DFT results

Rb2FeSe2O6 [R-3m], neutral Se vacancy, 44-atom cell, from the pure elements / MS0 (remark: doubtful: it includes the strain energy of another functional's geometry) / formation energy 0.94 eV
Ti2Ge [P4/nmm], neutral Ti self-interstitial, 24-atom cell, Ti-rich / DFT (LDA) (remark: doubtful: it includes the strain energy of another functional's geometry) / formation energy 2.18 eV
cubic GaN, neutral N vacancy defect, 32-atom cell, Ga-rich / DFT (LDA) (remark: doubtful: it includes the strain energy of another functional's geometry) / formation energy 2.82 eV
MgZn5SSe5 [Pm], neutral Mg-on-Zn antisite defect (site 4 of 5), 24-atom cell, from the pure elements / DFT (LDA) (remark: doubtful: it includes the strain energy of another functional's geometry) / formation energy -0.99 eV
Ti5TaN6 [C2/m], neutral interstitial He, 36-atom cell, from the pure elements / DFT-HSE06 (remark: doubtful: it includes the strain energy of another functional's geometry) / formation energy 4.99 eV
HfTa2Cr8Al [P3m1], neutral Ta vacancy defect (next to 3 Al, 12 Cr and 1 Ta), 36-atom cell, from the pure elements / DFT-PBEsol / formation energy 5.33 eV
Zr2TiRh3 [Immm], neutral Rh self-interstitial, 36-atom cell, from the pure elements / SevenNet-l3i5 (machine-learned potential) / formation energy 1.46 eV
Rh3IrGe4 [Pm], neutral Rh-on-Ge antisite defect (site 4 of 4), 32-atom cell, from the pure elements / PET-OMAD-S (machine-learned potential) / formation energy 2.83 eV
PdCuSn4 [Fmmm], neutral Cu-on-Sn antisite defect, 24-atom cell, from the pure elements / DFT-PBEsol (remark: doubtful) / formation energy 0.46 eV
Sr2Pd3AuGa4 [P-4m2], neutral Sr vacancy defect, 30-atom cell, from the pure elements / DFT-HSE06 (remark: doubtful: it includes the strain energy of another functional's geometry) / formation energy 3.10 eV
Y3Pt8Cu [Cm], neutral Pt vacancy defect (site 3 of 4), 36-atom cell, from the pure elements / PET-MAD-S 1.6 (machine-learned potential) / formation energy 2.24 eV
ZrTi2SnSe8, neutral Ti vacancy defect in a sheet, 24-atom cell, from the pure elements / DFT-PBEsol (remark: doubtful: this method may have relaxed the cell to another structure than the given one) / formation energy 5.10 eV
RaSnF6 [R-3], neutral F vacancy defect, 24-atom cell, from the pure elements / DFT-r2SCAN / formation energy 4.96 eV
MoCoP [Pnma], neutral Mo vacancy, 24-atom cell, from the pure elements / DFT-r2SCAN / formation energy 0.88 eV
In3Al2N5 [R-3m], neutral In vacancy defect (site 1 of 2), 40-atom cell, from the pure elements / r2SCAN+D3(BJ)-ATM / formation energy 4.51 eV
MoCo6Al [P-6m2], neutral Co vacancy (site 2 of 2), 24-atom cell, from the pure elements / DFT-r2SCAN (remark: doubtful) / formation energy 1.56 eV
TiMoSiC3 [P3m1], neutral C-on-Mo antisite defect (site 1 of 2), 48-atom cell, from the pure elements / WC (remark: doubtful: it includes the strain energy of another functional's geometry) / formation energy 1.54 eV
K2TiWN4 [I-4], neutral K vacancy defect (site 1 of 2), 40-atom cell, from the pure elements / DFT-r2SCAN / formation energy 3.04 eV
Ir2Rh3 [P-1], neutral Ir vacancy defect (next to 5 Ir and 7 Rh), 30-atom cell, Rh-rich / DFT-PBEsol (remark: doubtful: it relaxed to a cell whose proportions differ from the given one's by over 8%) / formation energy 2.01 eV
wolframite-type FeNbO4, neutral Nb self-interstitial, 24-atom cell, from the pure elements / DFT-PBEsol (remark: doubtful: a label or description may not fit the structure that was computed) / formation energy -2.89 eV
La2Pt3Zn2 [P21/m], neutral La self-interstitial, 28-atom cell, from the pure elements / DFT-HSE06 (remark: doubtful: it includes the strain energy of another functional's geometry) / formation energy 3.66 eV
RhPtPdSn [Pmmm], neutral Pd-on-Pt antisite, 32-atom cell, from the pure elements / DFT-r2SCAN / formation energy 0.03 eV
PtGaGe [F-43m], neutral Ge-on-Ga antisite defect, 24-atom cell, from the pure elements / DFT (LDA) (remark: doubtful: it includes the strain energy of another functional's geometry) / formation energy 0.29 eV
MgIn12Sn3 [P4/mmm], neutral Sn vacancy (site 1 of 2), 32-atom cell, from the pure elements / DFT (LDA) (remark: doubtful: it includes the strain energy of another functional's geometry) / formation energy 0.42 eV
CdIn2GeO6 [R3], neutral interstitial H, 40-atom cell, from the pure elements / SOGGA (remark: doubtful: it includes the strain energy of another functional's geometry) / formation energy 0.31 eV
SrNi2As2O8 [R-3], neutral Ni vacancy defect, 52-atom cell, from the pure elements / DFT-r2SCAN / formation energy 4.18 eV
RhPtGa4 [P4/mmm], neutral Rh vacancy, 48-atom cell, from the pure elements / DFT-r2SCAN (remark: doubtful) / formation energy 1.64 eV
TaRh2Ni [P4/mmm], neutral Rh-on-Ni antisite defect, 32-atom cell, from the pure elements / DFT-PBEsol / formation energy -0.24 eV
MgZnSiO4 [Pmc21], neutral Mg vacancy, 28-atom cell, from the pure elements / r2SCAN+D3(BJ) / formation energy 7.88 eV
Ba2YAg3Bi4 [P-4m2], neutral Bi-on-Ag antisite defect (4-fold site), 30-atom cell, from the pure elements / DFT-HSE06 (remark: doubtful: it includes the strain energy of another functional's geometry) / formation energy 0.02 eV
K2MgCoH6 [P-3], neutral K interstitial, 30-atom cell, from the pure elements / r2SCAN+rVV10 (remark: doubtful: the cells may be in different spin or electronic states, so their differences needn't come from the stated change) / formation energy 1.28 eV
TeS [P212121], neutral S vacancy defect (site 1 of 2), 32-atom cell, S-rich / PET-OMat-S+D3(BJ) (machine-learned potential) / formation energy 0.40 eV